Simulation summary

Task: estimate the PBEsol result for ordered Ba0.5Sr0.5Mg2O3 (C2/m, no. 12).
Answer: me* 0.77 m_0

Q: What does HSE06 give for K3Na2AuO2Te (P-4m2, no. 115) ((001) biaxial strain, ε = -1%)?
A: The me* is 1.00 m_0.

Task: estimate the r²SCAN result for Pb5CdSeTe5 (P3m1, no. 156).
Answer: me* 0.16 m_0

Task: estimate the PBEsol result for Na2ThSb2 (P-3m1, no. 164).
Answer: me* 0.50 m_0

Q: What does LDA+U give for CaCu2Se2 (P-3m1, no. 164)?
A: The me* is 0.11 m_0.

Q: What does TASK give for ZrGe2O6 (P-31m, no. 162) (remark: doubtful)?
A: The me* is 0.94 m_0.

Q: What does r²SCAN give for ordered Mg0.4Zn0.6O (Imm2, no. 44)?
A: The me* is 0.28 m_0.

Task: estimate the mBEEF result for Ag2MnWO6 (R3, no. 146).
Answer: me* 2.80 m_0

Q: What does HSE06 give for Si2N2O (Cmc21) (+3.6% shear strain between [100] and [010])?
A: The me* is 0.46 m_0.

Task: estimate the r²SCAN result for ScSiIO6 (P312, no. 149).
Answer: me* 0.78 m_0

Q: What does r²SCAN give for Cs2NpI6 (Fm-3m, no. 225) (remark: doubtful)?
A: The me* is 2.68 m_0.

Q: What does r²SCAN give for Cs2PbZn2S4 (C2/m, no. 12) ((001) biaxial strain, ε = -0.8%)?
A: The me* is 0.50 m_0.

Q: What does r²SCAN give for ordered Mg0.4Zn0.6Se0.8Te0.2 (Imm2, no. 44)?
A: The me* is 0.16 m_0.

Q: What does r²SCAN give for Ba3WO6 (Fm-3m) (at 15 GPa)?
A: The me* is 0.65 m_0.

Q: What does r²SCAN give for CaAg2SnSe4 (I-42m, no. 121) (lattice parameters set to CaAg2SnS4 values)?
A: The me* is 0.20 m_0.

Task: estimate the PBEsol result for BaSrB2F10 (Imm2).
Answer: me* 0.54 m_0